Computed values

Crystal & Symmetry & Case & Method & Remark & Result \\
\hline
tetragonal SrTiO3 & - & point defect Co_Ti, charge +1, spin 1, about C1 symmetry, nucleus: Co with 6 O at 1.75 to 1.99 Å, part of the defect and with the most spin & HSE & a lower, rearranged state exists; some of the distortion may be the host's own & net spin on the atom (in its Voronoi cell) 1.786 electrons; net s spin on the atom (in its PAW sphere) 0.009 electrons; net p spin on the atom (in its PAW sphere) 0.011 electrons; net d spin on the atom (in its PAW sphere) 1.732 electrons \\
zincblende GaAs & F-43m & Vac_As-Zn_Ga associate, charge -1, spin 1/2, about Cs symmetry, nucleus: Ga with 3 As at 2.51 to 2.64 Å and 1 Ga at 2.88 Å, 3.55 Å from the atom with the most spin, mean of 2 alike & r²SCAN on HSE06 geometries & this charge is never the stable one & net spin on the atom (in its Voronoi cell) 0.041 electrons \\
anatase TiO2 & I41/amd & Cr on Ti's site, charge 0, spin 1, about C2v symmetry, nucleus: Ti with 6 O at 1.86 to 2.04 Å, 3.02 Å from the atom with the most spin, mean of 2 alike & DD-PBE0 on HSE06 geometries & - & net spin on the atom (in its Voronoi cell) 0.011 electrons \\
4H-SiC & - & P_C-Mg_Si associate, 4H polytype, charge +1, spin 1, on the quasi-cubic site of C and the quasi-cubic site of Si, about Cs symmetry, nucleus: Si with 4 C at 1.85 to 1.88 Å, 1.85 Å from the atom with the most spin, mean of 2 alike, the higher in isotropic coupling's size of 2 such & HSE & - & net spin on the atom (in its Voronoi cell) 0.001 electrons; net s spin on the atom (in its PAW sphere) -0.004 electrons; net p spin on the atom (in its PAW sphere) -0.006 electrons; net d spin on the atom (in its PAW sphere) 0.010 electrons \\
alpha-quartz SiO2 & - & point defect Re_Si, charge +2, spin 1/2, about C2 symmetry, nucleus: Re with 4 O at 1.77 Å, part of the defect and with the most spin & HSE & - & net spin on the atom (in its Voronoi cell) 0.655 electrons; net s spin on the atom (in its PAW sphere) 0.014 electrons; net p spin on the atom (in its PAW sphere) -0.004 electrons; net d spin on the atom (in its PAW sphere) 0.653 electrons \\
hafnon (HfSiO4) & - & N_O-F_O associate, charge +1, spin 1/2, about Cs symmetry, nucleus: Hf with 6 O at 2.05 to 2.24 Å, 1 N at 2.19 Å and 1 F at 2.61 Å, 2.19 Å from the atom with the most spin & HSE & - & net spin on the atom (in its Voronoi cell) -0.004 electrons; net s spin on the atom (in its PAW sphere) -0.001 electrons; net p spin on the atom (in its PAW sphere) -0.001 electrons; net d spin on the atom (in its PAW sphere) -0.005 electrons \\
monoclinic HfO2 & - & Vac_O-S_O associate, charge -1, spin 1/2, on the O site with 3 Hf at a mean 2.08 Å and the O site with 3 Hf at a mean 2.08 Å, about C1 symmetry, nucleus: Hf with 6 O at 2.04 to 2.31 Å and 1 S at 2.40 Å, 4.46 Å from the atom with the most spin & HSE & this charge is never the stable one & net spin on the atom (in its Voronoi cell) 0.016 electrons; net s spin on the atom (in its PAW sphere) 0.001 electrons; net p spin on the atom (in its PAW sphere) 0.001 electrons; net d spin on the atom (in its PAW sphere) 0.010 electrons \\
monoclinic ZrO2 & P21/c & Cl on O's site next to Sc on Zr's site, charge +1, spin 1/2, on the O site with 3 Zr at a mean 2.09 Å, about C1 symmetry, nucleus: Sc with 6 O at 2.01 to 2.30 Å and 1 Cl at 2.41 Å, part of the defect, 2.3 Å from the atom with the most spin & HSE & this charge is never the stable one & net spin on the atom (in its Voronoi cell) -0.007 electrons; net s spin on the atom (in its PAW sphere) -0.001 electrons; net p spin on the atom (in its PAW sphere) -0.001 electrons; net d spin on the atom (in its PAW sphere) -0.006 electrons \\
diamond cubic Si & Fd-3m & Cr_i-In_Si associate, charge +1, spin 2, about Cs symmetry, nucleus: Si with 4 Si at 2.33 to 2.41 Å and 1 Cr at 2.56 Å, 2.56 Å from the atom with the most spin & r²SCAN on HSE06 geometries & - & net spin on the atom (in its Voronoi cell) 0.062 electrons \\
sinoite (Si2N2O) & - & C_N-B_Si associate, charge -1, spin 1/2, about C1 symmetry, nucleus: Si with 1 O at 1.63 Å and 3 N at 1.70 to 1.74 Å, 4.2 Å from the atom with the most spin & PBEsol on HSE06 geometries & - & net spin on the atom (in its Voronoi cell) 0.003 electrons \\
wurtzite AlN & P6_3mc & point defect Os_Al, charge +2, spin 1/2, about Cs symmetry, nucleus: Os with 4 N at 1.87 to 2.01 Å, part of the defect and with the most spin & HSE & - & net spin on the atom (in its Voronoi cell) 0.660 electrons; net s spin on the atom (in its PAW sphere) 0.041 electrons; net p spin on the atom (in its PAW sphere) 0.003 electrons; net d spin on the atom (in its PAW sphere) 0.654 electrons; net f spin on the atom (in its PAW sphere) -0.004 electrons \\
hexagonal La2O3 & - & Vac_O-F_O associate, charge -3, spin 1, on the O site with 6 La at a mean 2.73 Å and the O site with 4 La at a mean 2.39 Å, about C1 symmetry, nucleus: La with 5 O at 2.36 to 3.12 Å and 1 F at 2.94 Å, 3.84 Å from the atom with the most spin & HSE & the ground state is unsure & net spin on the atom (in its Voronoi cell) 0.239 electrons; net s spin on the atom (in its PAW sphere) 0.003 electrons; net p spin on the atom (in its PAW sphere) 0.011 electrons; net d spin on the atom (in its PAW sphere) 0.082 electrons; net f spin on the atom (in its PAW sphere) 0.012 electrons \\
zincblende InP & F-43m & H_i-Vac_P associate, charge +1, spin 1/2, about Cs symmetry, nucleus: P with 4 In at 2.55 to 2.56 Å, 6.46 Å from the atom with the most spin, mean of 2 alike & r²SCAN on HSE06 geometries & this charge is never the stable one & net spin on the atom (in its Voronoi cell) 0.017 electrons \\
zincblende GaP & - & Si_Ga-Si_Ga associate, charge +1, spin 1/2, about C2v symmetry, nucleus: P with 1 Si at 2.27 Å and 3 Ga at 2.37 to 2.39 Å, 2.27 Å from the atom with the most spin, mean of 2 alike & r²SCAN on HSE06 geometries & - & net spin on the atom (in its Voronoi cell) 0.071 electrons \\
beta-Si3N4 & P63/m & Mg on Si's site next to P on Si's site, charge 0, spin 1/2, about C1 symmetry, nucleus: Mg with 4 N at 1.92 to 2.00 Å, part of the defect, 2.0 Å from the atom with the most spin & HSE & - & net spin on the atom (in its Voronoi cell) -0.001 electrons; net s spin on the atom (in its PAW sphere) -0.001 electrons; net p spin on the atom (in its PAW sphere) -0.001 electrons \\
ordered Hf0.5Zr0.5O2 & Pc & Vac_Zr-W_Hf associate, polar orthorhombic phase, Hf and Zr in alternate (001) planes, charge -3, spin 1/2, about C1 symmetry, nucleus: Hf with 7 O at 1.98 to 2.36 Å, 3.74 Å from the atom with the most spin & r²SCAN on HSE06 geometries & - & net spin on the atom (in its Voronoi cell) 0.003 electrons \\
zincblende Si0.5Ge0.5 & F-43m & point defect Nb_Si, an ordered alloy, charge 0, spin 1/2, about D2d symmetry, nucleus: Si with 4 Ge at 2.39 to 2.40 Å, 3.97 Å from the atom with the most spin, mean of 8 alike & r²SCAN on HSE06 geometries & - & net spin on the atom (in its Voronoi cell) 0.013 electrons \\